thermally activated ALD of molybdenum on Mo(110) with [MoH2(η5-C5H5)2] in the first half-cycle and H2O in the second, doses: 10 Pa for 2 s then 100 Pa for 10 s, with 5 s purges
functional: a mean-field microkinetic model on optB88-vdW//rev-vdW-DF2 (worse than guessing on published processes)
remark: this model missed its lab check; the model has no sink for the precursor's carbon, so any that stays limits growth; saturation is unsure, as dense layers rebuild the surface; self-limited growth, with solid MoC favoured
net Mo GPC at 400 °C: 0.52 atoms/nm²